DFT results

AcHf2N3 (space group P63/mmc), (0001) surface by RPBE => adsorption energy of whole N2 in RPBE -0.54 eV
PtCo7 (space group Fm-3m), (111) face by RPBE => adsorption energy of whole N2 in RPBE -0.23 eV
In2Ti5N3 (space group R-3m), (01-12) surface by RPBE => adsorption energy of whole N2 in RPBE -0.38 eV
Sc3SbTe2 (space group R-3m), (01-12) face by RPBE => adsorption energy of whole N2 in RPBE -0.51 eV
Al12FeMn (space group Amm2), (111) face by RPBE => adsorption energy of whole N2 in RPBE -0.45 eV
Sn3Ca7O2 (space group Cmmm), (010) face by RPBE => adsorption energy of whole N2 in RPBE -0.15 eV
Al2CaP2 (space group P63/mmc), (10-10) face by RPBE => adsorption energy of whole N2 in RPBE -0.09 eV
Y3Ge5 (space group Fdd2), (001) face by RPBE => adsorption energy of whole N2 in RPBE -0.07 eV
InGd3N (space group Pm-3m), (100) face by RPBE => adsorption energy of whole N2 in RPBE -1.70 eV
MAX-phase GaV2C, (0001) face by RPBE => adsorption energy of whole N2 in RPBE -1.41 eV
HfY4N5 (space group I4), (130) face by RPBE => adsorption energy of whole N2 in RPBE -0.25 eV
Mn2VGe (space group Fm-3m), (110) surface by RPBE => adsorption energy of whole N2 in RPBE -1.05 eV